First-principles data

polar tetragonal (P4mm) BaTiO3(001) slab between the (001) faces of two short-circuited platinum electrodes, 17 cation planes thick, ending in TiO2, fcc Pt strained to fit the film, abrupt single-domain model
functional: PBEsol in Quantum ESPRESSO on r2SCAN+rVV10 geometries
remark: the same calculation in HSE06 missed its lab check; carriers spilled into the film in r2SCAN+rVV10, so barriers and fields reflect a pinned band edge, not the interface
n-type SBH (polarization away from the interface): 0.23 eV
n-type Schottky barrier with polarisation pointing towards the interface: -0.29 eV
hole barrier height for polarization directed away from the interface: 1.58 eV
hole Schottky barrier height with polarization pointing toward the interface: 2.10 eV

SiMe3(NHSiMe3) adsorbed on bare monoclinic HfO2(001), coverage 0.95 per nm², intact
functional: RPBE-D3//r2SCAN+rVV10
remark: not checked against measurements; the surface is metastable, as it has a lower form; at best metastable, as a reacted form is lower in r2SCAN+rVV10; a bond of the surface opens
energy of adsorption, negative when adsorption is favorable: -1.17 eV